Simulation summary

revPBE predicts that barium manganese trioxide (space group P6₃mc) (remark: the highest polar mode's) has a zone-center TO phonon frequency of 634 cm-1.
r2SCAN0 gives zincblende boron monophosphide (space group F-43m) a zone-center TO phonon frequency of 853 cm-1. Experiment gives it a zone-centre TO phonon of 799 cm⁻¹ (zincblende, 298 K, Raman scattering).
DFT (PBE) gives cubic silver orthomolybdate (remark: the highest polar mode's) a zone-center TO phonon frequency of 751 cm-1.
PET-OMat, harmonic, on a structure that the potential relaxed and DFT didn't predicts that zincblende indium monoarsenide has a zone-center TO phonon frequency of 199 cm-1. Experimentally, it has a zone-centre TO phonon of 218.1 cm⁻¹.